| compound | space group | case | measured | functional | remark | me* [m_0] |
|---|---|---|---|---|---|---|
| ZnGa2SnN4 | Pm | - | - | PBEsol | doubtful: the gap is so narrow that the bands may be inverted | 0.07 |
| Cd2SeO | P-4m2 | - | - | HISS | - | 0.14 |
| wurtzite CdSe | P63mc | +6.75% shear strain between [11-20] and [0001] | unstrained CdSe (wurtzite, P63mc): electron mass 0.13 m_e (300 K) | HSE06 | - | 0.11 |
| PbSbF5 | Cc, No. 9 | - | - | rev-vdW-DF2 | - | 1.33 |
| SnHf4S3Se7 | P3m1, No. 156 | - | - | r2SCAN+D3(BJ) | - | 0.51 |
| Pb3STe2 | Immm, No. 71 | (010) in-plane biaxial strain of +3%, no out-of-plane cell relaxation | - | r²SCAN | doubtful | 0.17 |
| Al4BP5 | R3m, No. 160 | - | - | PBEsol | doubtful | 0.22 |
| CdSn3O4 | P4mm | - | - | rev-vdW-DF2 | - | 0.95 |